First-principles data

With ωB97M-V//ωB97X-D3(BJ), we obtain for the gas-phase abstraction SiCl(CH3)3 + H → SiCl(CH2)(CH3)2 + H2 a Eckart tunneling factor at the highest transition state (100 °C) of 4.4, a Eckart tunneling factor at the highest transition state (200 °C) of 2.4, a Eckart tunneling factor at the highest transition state (300 °C) of 1.8 and a Eckart tunneling factor at the highest transition state (400 °C) of 1.6.

With ωB97M-V//ωB97X-D3(BJ), we obtain for the gas-phase reaction Al(CH3CH(CH3)O)(CH3)2 + Si(OH)3(Si(OH)3) → Al(Si(OH)3)(CH3)2 + Si(OH)3(OCH(CH3)2) (second reactant: a molecular model of an oxygen vacancy, which is an Si-Si bond; surface modeled: silica) (remark: another of the model's groups binds in the highest saddle, which may lie too low) a Eckart tunneling factor at the highest transition state (100 °C) of 1, a Eckart tunneling factor at the highest transition state (200 °C) of 1, a Eckart tunneling factor at the highest transition state (300 °C) of 1 and a Eckart tunneling factor at the highest transition state (400 °C) of 1.

Calculations on the gas-phase reaction Al(CH3)3 + Si(OH)(NH2)3 → Al(OSi(NH2)3)(CH3)2 + CH4 (second reactant: a molecular model of a silanol on nitride; surface modeled: silicon nitride) with ωB97M-V//ωB97X-D3(BJ) yield a Eckart tunneling factor at the highest transition state (100 °C) of 1, a Eckart tunneling factor at the highest transition state (200 °C) of 1, a Eckart tunneling factor at the highest transition state (300 °C) of 1 and a Eckart tunneling factor at the highest transition state (400 °C) of 1.

Calculations on the gas-phase reaction CH3CH2SH + cyclo[CH2SiH2CH2SiH2] → CH3CH2SSiH2CH2SiH2CH3 (second reactant: a molecular model of a carbosilane ring of two Si; surface modeled: a low-k organosilicate) with ωB97M-V//ωB97X-D3(BJ) yield a Eckart tunneling factor at the highest transition state (100 °C) of 1.9, a Eckart tunneling factor at the highest transition state (200 °C) of 1.5, a Eckart tunneling factor at the highest transition state (300 °C) of 1.3 and a Eckart tunneling factor at the highest transition state (400 °C) of 1.2.

With ωB97M-V//ωB97X-D3(BJ), we obtain for the gas-phase ligand-exchange reaction IrF<sub>6</sub> + Al(CH<sub>3</sub>)<sub>3</sub> → Ir(CH<sub>3</sub>)F<sub>5</sub> + Al(CH<sub>3</sub>)<sub>2</sub>F a Eckart tunneling factor at the highest transition state (100 °C) of 1, a Eckart tunneling factor at the highest transition state (200 °C) of 1, a Eckart tunneling factor at the highest transition state (300 °C) of 1 and a Eckart tunneling factor at the highest transition state (400 °C) of 1.

With ωB97M-V//ωB97X-D3(BJ), we obtain for the gas-phase reaction Si(OCH3)3(CH2CH2CH3) + B(OH)(OSiH3)2 → Si(OCH3)2(CH2CH2CH3)(OB(OSiH3)2) + CH3OH (second reactant: a molecular model of boron's hydroxyl; surface modeled: silica) a Eckart tunneling factor at the highest transition state (100 °C) of 1.1, a Eckart tunneling factor at the highest transition state (200 °C) of 1, a Eckart tunneling factor at the highest transition state (300 °C) of 1 and a Eckart tunneling factor at the highest transition state (400 °C) of 1.

With ωB97M-V//ωB97X-D3(BJ), we obtain for the gas-phase abstraction reaction of AlCl₃ with SiCl₃ to give AlCl₂ and SiCl₄ a Eckart tunneling factor at the highest transition state (100 °C) of 1, a Eckart tunneling factor at the highest transition state (200 °C) of 1, a Eckart tunneling factor at the highest transition state (300 °C) of 1 and a Eckart tunneling factor at the highest transition state (400 °C) of 1.

Calculations on the gas-phase abstraction Ni(EtCp)2 + H → Ni(cyclo[C(CH2CH2)CHCHCHCH])(EtCp) + H2 with ωB97M-V//ωB97X-D3(BJ) (remark: spin-contaminated) yield a Eckart tunneling factor at the highest transition state (100 °C) of 3.5, a Eckart tunneling factor at the highest transition state (200 °C) of 2.1, a Eckart tunneling factor at the highest transition state (300 °C) of 1.7 and a Eckart tunneling factor at the highest transition state (400 °C) of 1.5.

With ωB97M-V//ωB97X-D3(BJ), we obtain for the gas-phase reaction Mo(CO)5 + Si(OH)(OSiH3)3 → MoH(OSi(OSiH3)3)(CO)5 (second reactant: a molecular model of a lone silanol; surface modeled: silica) a Eckart tunneling factor at the highest transition state (100 °C) of 2.8, a Eckart tunneling factor at the highest transition state (200 °C) of 1.8, a Eckart tunneling factor at the highest transition state (300 °C) of 1.5 and a Eckart tunneling factor at the highest transition state (400 °C) of 1.3.

With ωB97M-V//ωB97X-D3(BJ), we obtain for the gas-phase silylation Co(acac)2 + SiH4 → Co(SiH3)(acac) + Hacac (Hacac: acetylacetone (enol), acac: acetylacetonate) a Eckart tunneling factor at the highest transition state (100 °C) of 1, a Eckart tunneling factor at the highest transition state (200 °C) of 1, a Eckart tunneling factor at the highest transition state (300 °C) of 1 and a Eckart tunneling factor at the highest transition state (400 °C) of 1.

Calculations on the gas-phase reaction MoCp2 + HOSiH2OSiH2OH → MoH(OSiH2OSiH2OH)Cp2 (second reactant: a molecular model of a pair of neighbouring silanols; surface modeled: silica) with ωB97M-V//ωB97X-D3(BJ) yield a Eckart tunneling factor at the highest transition state (100 °C, singlet path) of 2.7, a Eckart tunneling factor at the highest transition state (200 °C, singlet path) of 1.9, a Eckart tunneling factor at the highest transition state (300 °C, singlet path) of 1.5 and a Eckart tunneling factor at the highest transition state (400 °C, singlet path) of 1.4.

With ωB97M-V//ωB97X-D3(BJ), we obtain for the gas-phase reaction of MoF<sub>6</sub> with Al(N(CH<sub>3</sub>)<sub>2</sub>)3 giving Mo(N(CH<sub>3</sub>)<sub>2</sub>)F<sub>5</sub> and Al(N(CH<sub>3</sub>)<sub>2</sub>)2F by ligand exchange a Eckart tunneling factor at the highest transition state (100 °C) of 1, a Eckart tunneling factor at the highest transition state (200 °C) of 1, a Eckart tunneling factor at the highest transition state (300 °C) of 1 and a Eckart tunneling factor at the highest transition state (400 °C) of 1.

Calculations on the gas-phase oxidative addition IrCp(CO) + CH3OH → IrH(CH3O)Cp(CO) with ωB97M-V//ωB97X-D3(BJ) yield a Eckart tunneling factor at the highest transition state (100 °C, singlet path) of 1, a Eckart tunneling factor at the highest transition state (200 °C, singlet path) of 1, a Eckart tunneling factor at the highest transition state (300 °C, singlet path) of 1 and a Eckart tunneling factor at the highest transition state (400 °C, singlet path) of 1.

Calculations on the gas-phase reaction CoCp(CO)2 + Si(OH)4 → Co(OSi(OH)3)(CO)2 + CpH (second reactant: a molecular model of a silanol, in a model with no Si-H; surface modeled: silica) with ωB97M-V//ωB97X-D3(BJ) yield a Eckart tunneling factor at the highest transition state (100 °C, triplet path) of 1, a Eckart tunneling factor at the highest transition state (200 °C, triplet path) of 1, a Eckart tunneling factor at the highest transition state (300 °C, triplet path) of 1 and a Eckart tunneling factor at the highest transition state (400 °C, triplet path) of 1.

With ωB97M-V//ωB97X-D3(BJ), we obtain for the gas-phase reaction C6H5NH2 + Si(NH2)4 → NH3 + Si(NH2)3(NHC6H5) (second reactant: a molecular model of an amino group; surface modeled: silicon nitride) a Eckart tunneling factor at the highest transition state (100 °C) of 2.2, a Eckart tunneling factor at the highest transition state (200 °C) of 1.6, a Eckart tunneling factor at the highest transition state (300 °C) of 1.4 and a Eckart tunneling factor at the highest transition state (400 °C) of 1.3.

Calculations on the gas-phase reaction MoOF4 + HOSiH2OSiH2OH → MoO(OSiH2OSiH2OH)F3 + HF (second reactant: a molecular model of a pair of neighbouring silanols; surface modeled: silica) with ωB97M-V//ωB97X-D3(BJ) yield a Eckart tunneling factor at the highest transition state (100 °C) of 0.98, a Eckart tunneling factor at the highest transition state (200 °C) of 0.97, a Eckart tunneling factor at the highest transition state (300 °C) of 0.96 and a Eckart tunneling factor at the highest transition state (400 °C) of 0.96.

Calculations on the gas-phase silylation Al(CH3CH(CH3)O)(CH3)2 + SiH4 → Al(CH3CH(CH3)O)(SiH3)(CH3) + CH4 with ωB97M-V//ωB97X-D3(BJ) yield a Eckart tunneling factor at the highest transition state (100 °C) of 5.4, a Eckart tunneling factor at the highest transition state (200 °C) of 2.5, a Eckart tunneling factor at the highest transition state (300 °C) of 1.8 and a Eckart tunneling factor at the highest transition state (400 °C) of 1.5.

Calculations on the gas-phase oxidative addition Pt(CH3)2(CO) + Si2H6 → Pt(SiH3)2(CH3)2(CO) with ωB97M-V//ωB97X-D3(BJ) yield a Eckart tunneling factor at the highest transition state (100 °C) of 1, a Eckart tunneling factor at the highest transition state (200 °C) of 1, a Eckart tunneling factor at the highest transition state (300 °C) of 1 and a Eckart tunneling factor at the highest transition state (400 °C) of 1.

With ωB97M-V//ωB97X-D3(BJ), we obtain for the gas-phase protolysis Rh(CH2CHCH2)(CO)2 + HCl → RhCl(CO)2 + CH3CHCH2 a Eckart tunneling factor at the highest transition state (100 °C) of 2.5, a Eckart tunneling factor at the highest transition state (200 °C) of 1.7, a Eckart tunneling factor at the highest transition state (300 °C) of 1.4 and a Eckart tunneling factor at the highest transition state (400 °C) of 1.3.

Calculations on gas-phase silyl group transfer between SiH<sub>2</sub>I<sub>2</sub> and SiH<sub>4</sub> producing SiH<sub>3</sub>SiHI<sub>2</sub> and H<sub>2</sub> with ωB97M-V//ωB97X-D3(BJ) yield a Eckart tunneling factor at the highest transition state (100 °C) of 4.6, a Eckart tunneling factor at the highest transition state (200 °C) of 2.3, a Eckart tunneling factor at the highest transition state (300 °C) of 1.7 and a Eckart tunneling factor at the highest transition state (400 °C) of 1.5.

Calculations on the gas-phase insertion reaction of SiF₂ with PtCl₂(CO)₂ giving Pt(SiClF₂)Cl(CO)₂ with ωB97M-V//ωB97X-D3(BJ) yield a Eckart tunneling factor at the highest transition state (100 °C) of 1, a Eckart tunneling factor at the highest transition state (200 °C) of 1, a Eckart tunneling factor at the highest transition state (300 °C) of 1 and a Eckart tunneling factor at the highest transition state (400 °C) of 1.

Calculations on the gas-phase ligand exchange SiHCl3 + Si2H6 → SiH2Cl2 + SiH3SiH2Cl with ωB97M-V//ωB97X-D3(BJ) yield a Eckart tunneling factor at the highest transition state (100 °C) of 1, a Eckart tunneling factor at the highest transition state (200 °C) of 1, a Eckart tunneling factor at the highest transition state (300 °C) of 1 and a Eckart tunneling factor at the highest transition state (400 °C) of 1.

With ωB97M-V//ωB97X-D3(BJ), we obtain for the addition channel of the gas-phase MoOF<sub>4</sub> + SiH<sub>4</sub> reaction leading to Mo(SiH<sub>3</sub>)(OH)F<sub>4</sub> a Eckart tunneling factor at the highest transition state (100 °C) of 5.4, a Eckart tunneling factor at the highest transition state (200 °C) of 2.5, a Eckart tunneling factor at the highest transition state (300 °C) of 1.8 and a Eckart tunneling factor at the highest transition state (400 °C) of 1.5.

With ωB97M-V//ωB97X-D3(BJ), we obtain for the gas-phase reaction Mo(cyclo[CH2CHCHCHCHCHCH])(CO)2 + SiH3NHSiH3 → MoH(cyclo[CH2CHCHCHCHCHCH])(N(SiH3)2)(CO)2 (second reactant: a molecular model of an imide bridge; surface modeled: silicon nitride) a Eckart tunneling factor at the highest transition state (100 °C) of 1, a Eckart tunneling factor at the highest transition state (200 °C) of 1, a Eckart tunneling factor at the highest transition state (300 °C) of 1 and a Eckart tunneling factor at the highest transition state (400 °C) of 1.

Calculations on the gas-phase silylation SiHCl3 + Si2H6 → SiH3SiHCl2 + SiH3Cl with ωB97M-V//ωB97X-D3(BJ) yield a Eckart tunneling factor at the highest transition state (100 °C) of 1, a Eckart tunneling factor at the highest transition state (200 °C) of 1, a Eckart tunneling factor at the highest transition state (300 °C) of 1 and a Eckart tunneling factor at the highest transition state (400 °C) of 1.

With ωB97M-V//ωB97X-D3(BJ), we obtain for the gas-phase insertion HfF4 + SiH2 → Hf(SiH2F)F3 a Eckart tunneling factor at the highest transition state (100 °C) of 1, a Eckart tunneling factor at the highest transition state (200 °C) of 1, a Eckart tunneling factor at the highest transition state (300 °C) of 1 and a Eckart tunneling factor at the highest transition state (400 °C) of 1.

With ωB97M-V//ωB97X-D3(BJ), we obtain for gas-phase silyl group transfer between NbCl<sub>5</sub> and SiH<sub>2</sub>Cl<sub>2</sub> producing Nb(SiHCl<sub>2</sub>)Cl<sub>4</sub> and HCl a Eckart tunneling factor at the highest transition state (100 °C) of 1.1, a Eckart tunneling factor at the highest transition state (200 °C) of 1, a Eckart tunneling factor at the highest transition state (300 °C) of 1 and a Eckart tunneling factor at the highest transition state (400 °C) of 1.

Calculations on the addition channel of the gas-phase MoO<sub>2</sub>I<sub>2</sub> + CH<sub>3</sub>OH reaction leading to MoO(CH<sub>3</sub>O)(OH)I<sub>2</sub> with ωB97M-V//ωB97X-D3(BJ) yield a Eckart tunneling factor at the highest transition state (100 °C) of 3.8, a Eckart tunneling factor at the highest transition state (200 °C) of 2.2, a Eckart tunneling factor at the highest transition state (300 °C) of 1.7 and a Eckart tunneling factor at the highest transition state (400 °C) of 1.4.

Calculations on the gas-phase reaction MoOCl4 + Si(OH)(OSiH3)3 → Mo(OSi(OSiH3)3)(OH)Cl4 (second reactant: a molecular model of a lone silanol; surface modeled: silica) with ωB97M-V//ωB97X-D3(BJ) (ωB97X-V for some structures) yield a Eckart tunneling factor at the highest transition state (100 °C) of 2.7, a Eckart tunneling factor at the highest transition state (200 °C) of 1.8, a Eckart tunneling factor at the highest transition state (300 °C) of 1.5 and a Eckart tunneling factor at the highest transition state (400 °C) of 1.3.

With ωB97M-V//ωB97X-D3(BJ) (ωB97X-V for some structures), we obtain for the gas-phase oxidative addition MoCp(CO)(NO) + CH3CH2I → Mo(C2H5)CpI(CO)(NO) a Eckart tunneling factor at the highest transition state (100 °C) of 1.1, a Eckart tunneling factor at the highest transition state (200 °C) of 1.1, a Eckart tunneling factor at the highest transition state (300 °C) of 1.1 and a Eckart tunneling factor at the highest transition state (400 °C) of 1.

Calculations on the gas-phase ligand-exchange reaction SiCl(CH<sub>3</sub>)<sub>3</sub> + Si<sub>2</sub>H<sub>6</sub> → SiHCl(CH<sub>3</sub>)<sub>2</sub> + CH<sub>3</sub>SiH<sub>2</sub>SiH<sub>3</sub> with ωB97M-V//ωB97X-D3(BJ) yield a Eckart tunneling factor at the highest transition state (100 °C) of 1.1, a Eckart tunneling factor at the highest transition state (200 °C) of 1, a Eckart tunneling factor at the highest transition state (300 °C) of 1 and a Eckart tunneling factor at the highest transition state (400 °C) of 1.